First-principles data

Compound; Space group; Functional; Relative energy vs. the C2/c polymorph [meV/atom]
alpha-cristobalite SiO2; P41212; DFT (PBEsol); -19.05